{"compound": "Tl5PS4F2", "space_group": "Amm2", "method": "r²SCAN + spin-orbit coupling", "valence spin splitting [meV]": 0.00, "conduction spin splitting [meV]": 0.00, "conduction spin splitting coefficient α [eV Å]": 0.09}
{"compound": "C10H9BrO5", "space_group": "P-1", "method": "r²SCAN + spin-orbit coupling", "valence spin splitting [meV]": 0.00, "valence spin splitting coefficient α [eV Å]": 0.00, "conduction spin splitting [meV]": 0.00, "conduction spin splitting coefficient α [eV Å]": 0.00}
{"compound": "C13H11N7O3", "space_group": "P2/c", "method": "r²SCAN + spin-orbit coupling", "valence spin splitting [meV]": 0.00, "valence spin splitting coefficient α [eV Å]": 0.00, "conduction spin splitting [meV]": 0.00, "conduction spin splitting coefficient α [eV Å]": 0.00}
{"compound": "AgBSe2", "space_group": "Cm", "method": "r²SCAN + spin-orbit coupling", "valence spin splitting [meV]": 0.00, "valence spin splitting coefficient α [eV Å]": 0.16, "conduction spin splitting [meV]": 0.00, "conduction spin splitting coefficient α [eV Å]": 0.30}